Relaxed structures from a DFT study of an N vacancy near the interface of pseudomorphic Al0.5Ga0.5N on GaN(0001)

They can include metastable forms and reference structures, such as a clean host or a free molecule. Learned potentials proposed many of the starting structures, and made any amorphous part.

A periodic cell (Al80Ga240N319, net moment 1 μB), relaxed in HSE06:
639
Lattice="12.7344 11.0283 0 -12.7344 11.0283 0 0 0 25.6158" pbc="T T T"
N -0.018 1.842 0.708
N -4.783 4.596 0.682
N -1.595 4.596 0.725
N 1.59 4.586 0.687
N 4.766 4.587 0.735
N -0.002 7.345 0.686
N 3.18 7.348 0.73
N 6.359 7.346 0.682
N -6.374 7.356 0.685
N -3.185 7.353 0.728
N -11.149 10.094 0.708
N -7.968 10.114 0.687
N -4.78 10.109 0.73
N -1.597 10.104 0.684
N 1.59 10.107 0.728
N 4.768 10.105 0.682
N 7.954 10.108 0.724
N 11.132 10.105 0.673
N -9.566 12.858 0.676
N -6.379 12.862 0.735
N -3.192 12.861 0.683
N -0.002 12.865 0.727
N 3.177 12.864 0.682
N 6.362 12.867 0.725
N 9.537 12.866 0.676
N -4.782 15.618 0.682
N -1.594 15.62 0.725
N 1.586 15.62 0.681
N 4.774 15.625 0.726
N -3.187 18.378 0.724
N -0.008 18.372 0.676
N 3.182 18.38 0.725
Ga -3.194 3.673 1.333
Ga 0 3.677 1.345
Ga 3.171 3.654 1.348
Ga -4.786 6.433 1.337
Ga -1.591 6.435 1.35
Ga 1.585 6.421 1.343
Ga -9.551 9.192 1.345
Ga -6.381 9.192 1.343
Ga -0.007 9.182 1.337
Ga 3.185 9.189 1.35
Ga 6.356 9.183 1.334
Ga 9.548 9.19 1.344
Ga -11.162 11.937 1.306
Ga -7.984 11.949 1.348
Ga -1.601 11.941 1.336
Ga 1.593 11.947 1.349
Ga 4.765 11.942 1.334
Ga 7.956 11.948 1.345
Ga 11.124 11.942 1.324
Ga -3.193 14.698 1.335
Ga 0.002 14.705 1.347
Ga 3.176 14.7 1.334
Ga 6.368 14.707 1.348
Ga -4.785 17.455 1.334
Ga -1.592 17.46 1.345
Ga 1.583 17.457 1.332
Ga 4.777 17.465 1.349
Ga -0.015 20.208 1.324
Ga 4.775 6.43 1.351
Ga -3.184 9.193 1.351
Ga -4.778 11.949 1.351
Ga -6.366 14.705 1.351
N -11.207 11.912 3.242
N 3.178 3.633 3.326
N -3.19 3.678 3.295
N 0 3.676 3.301
N -4.784 6.44 3.299
N -1.593 6.434 3.306
N 1.592 6.412 3.307
N 4.772 6.422 3.305
N -9.552 9.194 3.301
N -6.385 9.204 3.307
N -3.188 9.193 3.307
N -0.003 9.18 3.3
N 3.182 9.184 3.306
N 6.359 9.184 3.295
N 9.543 9.187 3.299
N -1.597 11.942 3.297
N 1.591 11.945 3.304
N 4.769 11.944 3.295
N 7.95 11.947 3.301
N 11.116 11.942 3.283
N -8 11.965 3.326
N -4.785 11.95 3.306
N -6.365 14.705 3.303
N -3.187 14.699 3.296
N 0.001 14.703 3.304
N 3.181 14.703 3.295
N 6.366 14.707 3.304
N -4.781 17.457 3.295
N -1.596 17.456 3.301
N 1.588 17.46 3.294
N 4.775 17.466 3.304
N -0.02 20.203 3.283
Ga -0.029 1.833 3.909
Ga -4.779 4.601 3.934
Ga -1.594 4.593 3.93
Ga 4.773 4.581 3.936
Ga 0.005 7.342 3.938
Ga 3.182 7.343 3.935
Ga 6.364 7.347 3.935
Ga -6.374 7.364 3.938
Ga -3.187 7.353 3.933
Ga -11.163 10.09 3.909
Ga -4.782 10.112 3.935
Ga -1.592 10.105 3.937
Ga 1.589 10.104 3.933
Ga 4.772 10.107 3.935
Ga 7.951 10.107 3.929
Ga 11.133 10.106 3.925
Ga -6.38 12.871 3.936
Ga -3.187 12.864 3.936
Ga -0.003 12.863 3.931
Ga 3.181 12.866 3.935
Ga 6.36 12.867 3.93
Ga 9.538 12.868 3.931
Ga -4.774 15.622 3.936
Ga -1.594 15.619 3.931
Ga 1.592 15.624 3.934
Ga 4.773 15.626 3.931
Ga -3.188 18.377 3.929
Ga -0.006 18.374 3.931
Ga 3.18 18.384 3.93
Ga 1.6 4.571 3.955
Ga -7.975 10.13 3.955
Ga -9.65 12.81 3.969
N -0.018 1.84 5.868
N 1.659 4.527 5.915
N -4.774 4.607 5.893
N -1.578 4.593 5.89
N 4.807 4.61 5.888
N 0.02 7.328 5.897
N 3.188 7.346 5.894
N -6.376 7.383 5.897
N -3.18 7.353 5.892
N 6.374 7.357 5.893
N -11.151 10.096 5.868
N -4.775 10.115 5.895
N -1.585 10.101 5.895
N 1.593 10.106 5.892
N 4.774 10.11 5.893
N 7.958 10.113 5.889
N 11.138 10.111 5.884
N -7.984 10.203 5.915
N -6.337 12.885 5.889
N -3.172 12.866 5.894
N 0.005 12.867 5.891
N 3.185 12.869 5.893
N 6.365 12.871 5.89
N 9.547 12.871 5.889
N -4.757 15.631 5.894
N -1.585 15.624 5.89
N 1.597 15.63 5.892
N 4.777 15.632 5.891
N -3.18 18.384 5.889
N 0 18.381 5.889
N 3.188 18.398 5.89
Ga -11.109 11.969 6.397
Ga -3.179 3.682 6.522
Ga 0.019 3.668 6.522
Ga -4.78 6.448 6.524
Ga -1.587 6.429 6.526
Ga 1.617 6.396 6.53
Ga 4.783 6.439 6.529
Ga -9.549 9.214 6.522
Ga -6.385 9.232 6.53
Ga -3.184 9.19 6.527
Ga 0.008 9.176 6.525
Ga 3.183 9.186 6.527
Ga 6.369 9.194 6.525
Ga 9.549 9.192 6.521
Ga -4.765 11.95 6.53
Ga -1.583 11.943 6.526
Ga 1.594 11.945 6.525
Ga 4.775 11.949 6.525
Ga 11.137 11.946 6.519
Ga 7.957 11.951 6.524
Ga -6.345 14.716 6.53
Ga -3.173 14.705 6.527
Ga 0.006 14.706 6.524
Ga 3.187 14.709 6.524
Ga 6.368 14.71 6.524
Ga -4.769 17.467 6.526
Ga -1.59 17.462 6.524
Ga 1.597 17.471 6.522
Ga 4.775 17.472 6.525
Ga -0.007 20.221 6.52
Ga 3.294 3.587 6.569
Ga -7.98 12.089 6.569
N -11.11 11.968 8.404
N -3.18 3.68 8.479
N 0.005 3.68 8.48
N 3.194 3.688 8.524
N -4.774 6.438 8.482
N -1.59 6.434 8.486
N 1.598 6.432 8.485
N 4.782 6.437 8.489
N -9.545 9.196 8.48
N -6.365 9.197 8.485
N -3.182 9.192 8.487
N 0.004 9.188 8.483
N 3.187 9.19 8.487
N 6.371 9.195 8.483
N 9.554 9.195 8.482
N -1.585 11.947 8.484
N 1.596 11.947 8.485
N 4.779 11.949 8.483
N -7.944 11.951 8.523
N -4.768 11.952 8.49
N 7.963 11.951 8.484
N 11.15 11.951 8.475
N -6.356 14.711 8.492
N -3.175 14.707 8.485
N 0.005 14.706 8.485
N 3.187 14.707 8.482
N 6.369 14.708 8.484
N -4.769 17.467 8.484
N -1.587 17.466 8.484
N 1.596 17.466 8.48
N 4.777 17.466 8.485
N 0.005 20.228 8.476
Ga 0.02 1.837 9.087
Ga -4.772 4.599 9.113
Ga -1.589 4.594 9.116
Ga 1.595 4.599 9.122
Ga 4.79 4.603 9.134
Ga -6.364 7.359 9.114
Ga -3.182 7.353 9.118
Ga 0.005 7.352 9.115
Ga 3.187 7.352 9.122
Ga 6.375 7.358 9.118
Ga -11.135 10.129 9.087
Ga -7.954 10.112 9.121
Ga -4.773 10.113 9.122
Ga -1.587 10.11 9.116
Ga 1.594 10.109 9.119
Ga 4.779 10.112 9.116
Ga 7.961 10.113 9.117
Ga 11.147 10.114 9.111
Ga -9.54 12.873 9.124
Ga -6.353 12.875 9.134
Ga -3.174 12.87 9.118
Ga 0.004 12.867 9.119
Ga 3.188 12.869 9.116
Ga 6.369 12.869 9.117
Ga 9.558 12.871 9.112
Ga -4.763 15.63 9.12
Ga -1.586 15.627 9.119
Ga 1.597 15.628 9.114
Ga 4.777 15.627 9.117
Ga -3.179 18.385 9.118
Ga 0.007 18.389 9.112
Ga 3.184 18.387 9.116
N 0.007 1.836 11.057
N -4.771 4.599 11.071
N -1.591 4.594 11.076
N 1.595 4.599 11.079
N 4.781 4.598 11.091
N -6.363 7.356 11.072
N -3.183 7.352 11.079
N 0.005 7.354 11.073
N 3.184 7.352 11.082
N 6.373 7.357 11.076
N -11.142 10.119 11.057
N -7.954 10.111 11.079
N -4.775 10.11 11.082
N -1.587 10.112 11.074
N 1.592 10.109 11.079
N 4.78 10.113 11.074
N 7.959 10.111 11.078
N 11.147 10.114 11.068
N -9.548 12.869 11.08
N -6.362 12.87 11.091
N -3.176 12.87 11.076
N 0.001 12.867 11.079
N 3.188 12.87 11.073
N 6.367 12.868 11.078
N 9.557 12.87 11.069
N -4.767 15.629 11.078
N -1.589 15.626 11.079
N 1.597 15.628 11.072
N 4.775 15.625 11.078
N -3.182 18.383 11.079
N 0.006 18.387 11.07
N 3.183 18.384 11.076
Ga -3.184 3.677 11.713
Ga 0.005 3.674 11.7
Ga 3.184 3.678 11.717
Ga -4.776 6.434 11.715
Ga -1.587 6.434 11.704
Ga 1.591 6.434 11.719
Ga 4.781 6.439 11.711
Ga -9.55 9.197 11.7
Ga -6.367 9.19 11.719
Ga -3.179 9.192 11.706
Ga 0 9.19 11.717
Ga 3.188 9.193 11.706
Ga 6.368 9.193 11.717
Ga 9.556 9.195 11.704
Ga -7.957 11.948 11.717
Ga -4.767 11.95 11.711
Ga -1.59 11.947 11.717
Ga 1.597 11.95 11.706
Ga 4.776 11.948 11.716
Ga -11.139 11.951 11.705
Ga 7.965 11.952 11.703
Ga 11.148 11.95 11.706
Ga -6.358 14.71 11.715
Ga -3.18 14.706 11.719
Ga 0.006 14.708 11.705
Ga 3.184 14.706 11.715
Ga 6.371 14.708 11.704
Ga -4.773 17.464 11.719
Ga -1.586 17.467 11.704
Ga 1.592 17.464 11.714
Ga 4.779 17.467 11.704
Ga 0.004 20.224 11.706
N -3.213 3.66 13.681
N 0.032 3.693 13.656
N 3.156 3.661 13.686
N -4.804 6.417 13.683
N 1.563 6.418 13.686
N -1.559 6.452 13.659
N 4.808 6.454 13.665
N -9.521 9.211 13.656
N -6.395 9.174 13.686
N -3.151 9.209 13.661
N -0.029 9.174 13.685
N 3.216 9.21 13.661
N 6.339 9.175 13.685
N 9.584 9.211 13.659
N -7.987 11.932 13.686
N -1.619 11.931 13.685
N 4.747 11.932 13.684
N 11.116 11.933 13.676
N -11.111 11.966 13.659
N -4.741 11.966 13.665
N 1.624 11.966 13.661
N 7.992 11.967 13.658
N -6.333 14.725 13.668
N -3.211 14.689 13.686
N 0.033 14.724 13.66
N 3.155 14.689 13.683
N 6.399 14.724 13.659
N -4.803 17.447 13.686
N 1.563 17.446 13.682
N -1.559 17.482 13.659
N 4.807 17.482 13.659
N -0.027 20.204 13.677
Ga 0.004 1.841 14.278
Al -4.775 4.596 14.264
Ga -1.588 4.597 14.276
Al 1.591 4.595 14.264
Ga 4.779 4.599 14.281
Al -6.367 7.353 14.265
Ga -3.18 7.354 14.278
Al 0 7.353 14.266
Ga 3.187 7.356 14.281
Al 6.368 7.354 14.267
Ga -11.139 10.113 14.278
Al -7.96 10.11 14.264
Ga -4.771 10.111 14.28
Al -1.591 10.11 14.266
Ga 1.596 10.112 14.279
Al 4.776 10.111 14.266
Ga 7.963 10.113 14.277
Al 11.144 10.112 14.26
Al -9.55 12.867 14.265
Ga -6.362 12.869 14.281
Al -3.182 12.867 14.268
Ga 0.005 12.869 14.279
Al 3.184 12.867 14.265
Ga 6.371 12.87 14.277
Al 9.552 12.867 14.261
Al -4.773 15.625 14.269
Ga -1.586 15.627 14.279
Al 1.592 15.625 14.264
Ga 4.779 15.627 14.277
Ga -3.179 18.385 14.278
Al 0.001 18.383 14.262
Ga 3.187 18.385 14.276
N 0.029 1.856 16.236
N -4.807 4.577 16.16
N -1.563 4.612 16.235
N 1.559 4.577 16.161
N 4.804 4.613 16.239
N -6.399 7.334 16.162
N -0.032 7.334 16.162
N 6.336 7.335 16.163
N -3.155 7.369 16.237
N 3.212 7.37 16.239
N -11.114 10.127 16.236
N -7.991 10.091 16.161
N -4.746 10.126 16.239
N -1.624 10.091 16.163
N 1.621 10.127 16.238
N 4.743 10.091 16.162
N 7.988 10.127 16.236
N 11.111 10.092 16.158
N -9.583 12.848 16.161
N -3.215 12.849 16.164
N 3.152 12.849 16.162
N 9.519 12.848 16.159
N -6.338 12.883 16.239
N 0.029 12.884 16.238
N 6.396 12.884 16.236
N -4.806 15.606 16.165
N -1.562 15.641 16.237
N 1.56 15.606 16.161
N 4.804 15.641 16.236
N -3.154 18.398 16.236
N -0.032 18.364 16.159
N 3.213 18.398 16.235
Ga -3.193 3.672 16.803
Al 0.005 3.68 16.8
Ga 3.174 3.672 16.805
Ga -4.784 6.429 16.805
Al -1.587 6.437 16.801
Ga 1.582 6.428 16.805
Al 4.781 6.437 16.802
Al -9.545 9.194 16.8
Ga -6.376 9.186 16.805
Al -3.178 9.194 16.802
Ga -0.009 9.186 16.806
Al 3.189 9.194 16.802
Ga 6.358 9.186 16.805
Al 9.557 9.195 16.799
Ga -7.968 11.943 16.805
Ga -1.6 11.943 16.807
Ga 4.767 11.943 16.805
Ga 11.133 11.943 16.803
Al -11.137 11.951 16.8
Al -4.77 11.951 16.802
Al 1.597 11.951 16.801
Al 7.965 11.952 16.799
Al -6.361 14.708 16.802
Ga -3.192 14.7 16.807
Al 0.006 14.708 16.801
Ga 3.175 14.7 16.805
Al 6.373 14.708 16.8
Ga -4.784 17.458 16.806
Al -1.586 17.466 16.799
Ga 1.583 17.458 16.803
Al 4.781 17.465 16.8
Ga -0.009 20.214 16.803
N 0.033 3.696 18.695
N -1.559 6.453 18.696
N 4.808 6.453 18.697
N -9.518 9.21 18.695
N -3.151 9.21 18.697
N 3.216 9.21 18.697
N 9.583 9.21 18.693
N -11.11 11.967 18.695
N -4.742 11.967 18.697
N 1.625 11.967 18.696
N 7.992 11.967 18.694
N -6.334 14.724 18.697
N 0.033 14.724 18.696
N 6.4 14.725 18.695
N -1.559 17.481 18.694
N 4.809 17.481 18.695
N -3.217 3.658 18.763
N 3.151 3.658 18.765
N -4.808 6.416 18.765
N 1.559 6.415 18.765
N -6.4 9.172 18.765
N -0.033 9.172 18.766
N 6.334 9.172 18.765
N -7.992 11.929 18.765
N -1.624 11.929 18.766
N 4.743 11.929 18.765
N 11.109 11.929 18.763
N -3.216 14.686 18.766
N 3.151 14.686 18.764
N -4.808 17.443 18.766
N 1.559 17.443 18.763
N -0.033 20.2 18.763
Ga 0.006 1.843 19.332
Al -4.783 4.592 19.333
Ga -1.585 4.6 19.333
Al 1.585 4.592 19.333
Ga 4.782 4.6 19.335
Al -6.374 7.349 19.333
Al -0.007 7.349 19.334
Al 6.36 7.349 19.334
Ga -3.177 7.357 19.335
Ga 3.191 7.357 19.335
Ga -11.136 10.114 19.332
Al -7.966 10.106 19.332
Ga -4.768 10.114 19.335
Al -1.599 10.106 19.335
Ga 1.599 10.114 19.335
Al 4.768 10.106 19.334
Ga 7.966 10.114 19.332
Al 11.135 10.106 19.33
Al -9.558 12.863 19.333
Ga -6.36 12.871 19.335
Al -3.191 12.863 19.335
Ga 0.007 12.871 19.335
Al 3.177 12.863 19.333
Ga 6.374 12.872 19.333
Al 9.543 12.864 19.331
Al -4.783 15.62 19.335
Ga -1.584 15.628 19.334
Al 1.585 15.62 19.332
Ga 4.783 15.628 19.334
Ga -3.176 18.385 19.333
Al -0.007 18.377 19.331
Ga 3.191 18.385 19.333
N -4.813 4.575 21.226
N 1.555 4.575 21.225
N -6.404 7.332 21.227
N -0.037 7.331 21.227
N 6.329 7.331 21.227
N -7.996 10.089 21.225
N -1.629 10.088 21.228
N 4.737 10.088 21.227
N 11.104 10.088 21.222
N -9.589 12.845 21.226
N -3.221 12.844 21.228
N 3.146 12.845 21.226
N 9.511 12.846 21.224
N -4.814 15.601 21.228
N 1.555 15.602 21.225
N -0.038 18.358 21.223
N 0.027 1.855 21.294
N -1.565 4.613 21.295
N 4.803 4.611 21.297
N -3.156 7.37 21.297
N 3.211 7.368 21.297
N -11.115 10.125 21.294
N -4.748 10.126 21.297
N 1.62 10.126 21.297
N 7.986 10.126 21.294
N -6.34 12.883 21.297
N 0.028 12.883 21.297
N 6.394 12.884 21.295
N -1.564 15.639 21.295
N 4.803 15.641 21.295
N -3.156 18.396 21.294
N 3.212 18.397 21.294
Ga -3.197 3.671 21.862
Al 0.002 3.68 21.863
Ga 3.171 3.67 21.863
Ga -4.788 6.428 21.865
Al -1.589 6.436 21.866
Ga 1.579 6.426 21.866
Al 4.777 6.434 21.868
Al -9.547 9.192 21.862
Ga -6.38 9.184 21.865
Al -3.181 9.193 21.867
Ga -0.012 9.183 21.866
Al 3.186 9.192 21.867
Ga 6.354 9.183 21.864
Al 9.552 9.192 21.862
Al -11.141 11.949 21.862
Ga -7.972 11.94 21.863
Al -4.774 11.95 21.868
Ga -1.604 11.94 21.866
Al 1.595 11.949 21.866
Ga 4.763 11.941 21.864
Al 7.96 11.95 21.863
Ga 11.127 11.94 21.858
Al -6.365 14.706 21.868
Ga -3.196 14.697 21.864
Al 0.003 14.706 21.865
Ga 3.171 14.698 21.863
Al 6.37 14.707 21.865
Ga -4.788 17.454 21.864
Al -1.59 17.463 21.863
Ga 1.58 17.455 21.862
Al 4.779 17.464 21.865
Ga -0.014 20.21 21.858
N -3.222 3.657 23.821
N 0.032 3.699 23.758
N 3.145 3.654 23.822
N -4.813 6.415 23.824
N 1.555 6.41 23.825
N 4.806 6.449 23.764
N -1.56 6.454 23.762
N -9.516 9.208 23.757
N -6.406 9.171 23.825
N -3.153 9.21 23.763
N -0.037 9.168 23.825
N 3.215 9.208 23.762
N 6.329 9.168 23.823
N 9.579 9.207 23.757
N -7.998 11.926 23.822
N -1.629 11.926 23.825
N 4.737 11.926 23.823
N 11.1 11.925 23.816
N -11.114 11.965 23.757
N -4.746 11.967 23.765
N 1.624 11.966 23.762
N 7.988 11.966 23.758
N -6.338 14.721 23.765
N -3.222 14.682 23.823
N 0.032 14.723 23.761
N 3.147 14.684 23.823
N 6.399 14.724 23.76
N -4.814 17.439 23.823
N 1.555 17.44 23.82
N -1.562 17.478 23.758
N 4.808 17.481 23.761
N -0.041 20.194 23.815
Ga -0.006 1.842 24.376
Al -4.783 4.594 24.398
Ga -1.591 4.598 24.389
Al 1.586 4.59 24.401
Ga 4.774 4.594 24.395
Al -0.006 7.347 24.401
Al 6.359 7.347 24.399
Al -6.375 7.352 24.401
Ga -3.182 7.355 24.391
Ga 3.185 7.352 24.393
Ga -11.143 10.104 24.376
Al -7.967 10.108 24.401
Ga -4.775 10.111 24.393
Al -1.599 10.105 24.401
Ga 1.594 10.11 24.391
Al 4.768 10.105 24.398
Ga 7.959 10.111 24.387
Al 11.132 10.105 24.391
Al -9.56 12.862 24.393
Ga -6.369 12.866 24.395
Al -3.192 12.862 24.4
Ga 0.002 12.868 24.39
Al 3.176 12.863 24.398
Ga 6.368 12.869 24.388
Al 9.54 12.864 24.394
Al -4.783 15.618 24.399
Ga -1.59 15.624 24.389
Al 1.585 15.62 24.397
Ga 4.778 15.626 24.389
Ga -3.183 18.381 24.387
Al -0.008 18.374 24.393
Ga 3.186 18.382 24.388
